First-principles data

Task: estimate the DFT (PBEsol) result for Zr5Ru4In [P4/mmm].
Answer: volume 17.8 Å³ per atom